Simulation summary

At the DFT (PBEsol) level, the solute Ag on the (111) surface of Pt (space group Fm-3m, No. 225) (Ag adsorbed at a threefold hcp site on the terrace, one every 8.3 Å along the step direction, unreconstructed (332) vicinal with 12.8 Å wide terraces and close-packed type-B steps (triangular microfacets)) (remark: not checked against measurements; on a coarse k-mesh) shows an energy above its best site as an adatom on the terrace of 0.03 eV.
At the DFT (PBEsol) level, the solute Sn on the (111) surface of Cu (space group Fm-3m, No. 225) (Sn adsorbed at a terrace fcc site, one atom every 7.6 Å along the step direction, unreconstructed stepped (332) surface with 11.7 Å wide terraces separated by close-packed, {111}-microfaceted B steps) (remark: not checked against measurements; on a coarse k-mesh) shows an energy above its best site as an adatom on the terrace of 0.02 eV.
According to DFT (PBEsol), the solute Cd on the (111) surface of Ni (space group Fm-3m) (unreconstructed, with the A step (close-packed, with a square microfacet), on the vicinal (557) surface with terraces 12.0 Å wide, one Cd per 7.3 Å of step, with Cd as an adatom on the terrace, in an hcp hollow) (remark: not checked against measurements; on a coarse k-mesh) has an energy above its best site as an adatom on the terrace of 0.01 eV.